When monoclinic HfSn3O8 in P2 is calculated with mBJ, the calculated band-gap energy is 4.1 eV.
We ran rigid-ion Morse (force field) on 9R-BaGeO3 in R-3m and found that its lowest zone-center optical phonon frequency (negative if imaginary) is 86.43 cm-1.